First-principles data

An O atom (bonded to 1 In and 2 Ga; 3.47 Å from the defect) at interstitial H (charge -1; as a hydroxyl; nearest metals Ga at 2.3 Å, Zn at 2.5 Å, Ga at 2.7 Å, Ga at 2.8 Å and Zn at 3.0 Å) in underdense amorphous InGaZnO₄ of density 4.75 g/cm³ was studied in r2SCAN (remark: not checked against measurements; a learned potential made the glass; it may ionize in a larger cell; metals trap two of the electrons, and in HSE06 such forms are almost never as stable as charge +1; includes a lasting rearrangement of the glass; without the cell's charged background, about 0.2 eV higher per unit of positive charge; with the core hole its sign may differ), where its initial-state O 1s core-level binding energy shift relative to the O average in the defect-free film equals 0.75 eV and its initial-state O 1s core-level shift (CLS) from the same atom's binding energy in the pristine structure equals 0.09 eV.